r2SCAN predicts that IrO<sub>6</sub>SbTi [P4<sub>2</sub>nm] has a net magnetization of 0.00 μ_B/atom.

perturbation theory (r2SCAN) gives hexagonal antiperovskite Ba<sub>3</sub>BiN a high-frequency dielectric constant ε<sub>∞</sub> used in the AMSET calculation of 9.7.

r2SCAN+rVV10 predicts that the NbV<sub>2</sub>(2 1 0) surface [Fd-3m] has an E<sub>surf</sub> of 3.10 J/m^2.

r2SCAN+rVV10 gives the As<sub>2</sub>Cl<sub>2</sub>Zn(11-26) surface [R-3m] an E<sub>surf</sub> of 0.52 J/m^2.

HSE06 predicts that pyrochlore O<sub>7</sub>Pt<sub>2</sub>Y<sub>2</sub> (elements: metals) has a ΔE for the lowest-energy site swap of two unlike atoms of 3.84 eV.

r2SCAN gives C<sub>2</sub>NbSc<sub>2</sub>Se [P-3m1] (spin-orbit: if heavy) a logarithmic average phonon frequency ω<sub>log</sub> in r2SCAN, including any spin-orbit correction of 25.1 meV, an intrinsic London penetration depth of 59 nm, a r2SCAN superconducting coherence length in the clean limit, including any spin-orbit correction of 469 nm, a r2SCAN pairing gap variation over the Fermi surface, with spin-orbit correction if any of 26 % and a λ<sub>ep</sub>⟨(ħω)²⟩ in r²SCAN, including any correction for spin–orbit coupling of 682 meV².

HSE06 with spin-orbit coupling where it matters, at 300 K gives ScAl3C3 [P63/mmc] a conduction-band DOS effective mass from HSE06 of 1.04 m0.

r2SCAN gives BaBiF<sub>4</sub>Sr<sub>2</sub> [P4mm] a crystal density of 5.59 g/cm^3, a signed distance to the hull of all other phases (positive above) of 27 meV atom⁻¹, a cohesion energy of 4.84 eV per atom and a total DOS at the Fermi energy of 0.10 per eV per atom.

r2SCAN predicts that the AlAsGe<sub>2</sub>Si<sub>2</sub>(10-11) surface [P3m1] (remark: may be polar) has an E<sub>surf</sub> of 1.23 J/m^2.

r2SCAN gives As<sub>2</sub>CaCu<sub>4</sub> [R-3m] an average volume per atom of 15.8 Å^3/atom.

r2SCAN+rVV10 predicts that BaO<sub>7</sub>PbV<sub>2</sub> [Pc] has a rigidity modulus of 22 GPa and a Young's modulus (Y) of 57 GPa.

r2SCAN gives In<sub>2</sub>S<sub>3</sub> [R3m] a net magnetization of 0.00 μ_B/atom.

HSE06 gives ordered Mg<sub>0.75</sub>Zn<sub>0.25</sub>TiO<sub>3</sub> [R3] a computed band-gap energy of 5.04 eV.

Boltzmann equation in the hybrid HSE06 gives MgMn<sub>2</sub>SSe<sub>2</sub> [P3m1] (temperature: 300) (remark: without scattering by spins) a direction-averaged lattice thermal conductivity κ<sub>lat</sub> at 300 K from the HSE06 phonon BTE of 8.44 W/(m K), a LTC in the most thermally resistive direction at 300 K from the phonon Boltzmann equation at the HSE06 level of 5.82 W/(m K) and an anisotropy factor κ<sub>lat</sub>(max)/κ<sub>lat</sub>(min) at T = 300 K from the BTE with the HSE06 hybrid functional of 1.68.

PBEsol gives the RhYZr(1 0 1) surface [Pnma] an E<sub>surf</sub> of 1.41 J/m^2.

r2SCAN gives Cu3Au-type Cu<sub>3</sub>Pd a crystal density of 9.96 g/cm^3, a signed distance to the hull of all other phases (positive above) of -11 meV atom⁻¹, a cohesion energy of 4.04 eV per atom and a total DOS at the Fermi energy of 0.37 per eV per atom.

Boltzmann equation in r2SCAN+U gives HfLa<sub>2</sub>MnO<sub>6</sub> [P2<sub>1</sub>/c] (temperature: 300) a mode-averaged phonon linewidth normalized by frequency at 300 K in r2SCAN with a Hubbard U correction of 3.7 % and a relative contribution of phonon coherences to the lattice thermal conductivity at 300 K (BTE, r2SCAN+U) of 15.89 %.

AMSET without the carriers' screening of phonons (r2SCAN's bands fitted to HSE06's, with spin-orbit coupling) predicts that S<sub>3</sub>Sc<sub>2</sub> [Fddd] has a ratio of POP to total scattering rate for holes in the pristine crystal at T = 600 K of 98 %, an AMSET peak σS² along the most favorable axis divided by σS² along the least favorable axis at equal p-type doping and 600 K of 1.8, an AMSET best-axis power factor S²σ at optimal hole doping at 600 K of 9.1 μW/(cm K²), a p-type conductivity at p = 10¹⁹ cm⁻³ and 600 K (AMSET) of 14 S/cm and a hole mobility at p = 10¹⁹ cm⁻³ and 600 K (AMSET) of 9 cm2/V·s.

Measurements on O2Ti (rutile, P42/mnm) find a mean surface energy of 2.2 J/m² (calorimetry). r2SCAN gives the O<sub>2</sub>Ti(1 1 2) surface [Pbcn] an E<sub>surf</sub> of 1.05 J/m^2.

r2SCAN gives the PdPt<sub>2</sub>Ta(0 0 1) surface [P2<sub>1</sub>/m] an E<sub>surf</sub> of 2.04 J/m^2.

r2SCAN gives Ga<sub>3</sub>GeNi<sub>4</sub> [Im-3m] a bulk modulus of 166 GPa.

r2SCAN gives ordered Al<sub>2</sub>CSe<sub>0.5</sub>S<sub>0.5</sub> [I-4] a rigidity modulus of 71 GPa and a Young's modulus (Y) of 177 GPa.

r2SCAN, of the electrons alone, at long wavelengths gives CN<sub>2</sub>Na<sub>2</sub> [C2/m] an optical birefringence of 0.317 and a refractive index of 1.626.

r2SCAN gives the Ag<sub>7</sub>Mg(3 3 1) surface [Fm-3m] an E<sub>surf</sub> of 1.04 J/m^2.

r2SCAN gives Na4YSb3Se8 [R-3m] (remark: without LO-TO splitting) a maximum zone-center phonon frequency (no LO-TO splitting) of 203 cm-1.

r2SCAN gives the (10-10) surface of MgZn7O8 [P3m1] an E<sub>surf</sub> of 1.14 J/m^2.

As measured, KTiNbO5 (Pnma) has a band gap of 3.6 eV (powder). HSE06+D3 gives KTiNbO5 [Pnma] a computed direct band gap of 4.71 eV and a crystal density of 3.78 g/cm^3.

TASK predicts that GaSiAsSe [R3m] has a computed energy difference ΔE<sub>g</sub> between the smallest direct and fundamental band gaps in TASK of 0.86 eV.

LDA gives TiPdAu3 [Cm] a rigidity modulus of 70 GPa and a Young's modulus (Y) of 189 GPa.

r2SCAN predicts that C<sub>4</sub>ReTa<sub>4</sub> [I4/m] has a heat of formation of -0.54 eV per atom.

phonons alone in r2SCAN, at 300 K gives NRhRuY<sub>4</sub>Zr [C2] (spin-orbit: if heavy) an intrinsic (phonon-limited) resistivity ρ at 300 K of 179.49 micro-ohm cm and an electron MFP at 300 K of 1.9 nm.

Meep, on r2SCAN gives B<sub>4</sub>FeW<sub>4</sub> [Immm] a photomask dense-line image contrast of 94.9 % and a mask-induced best-focus difference between two pitches of 5.8 nm.